compound	system	functional	principal value of the isotropic elastic dipole tensor, P, for q = 0 (positive = expansive) [eV]
GaAs	ruthenium interstitial (Ruᵢ), in its lowest form at each charge	DFT-r2SCAN	4.4